With r2SCAN+rVV10, we obtain for UNbO4(OH)2 (Pc, No. 7) a ΔEf of -2.55 eV per atom.
Calculations on NaMn2F5 (P-1, No. 2) with DFT-r2SCAN yield a ΔEf of -2.90 eV per atom.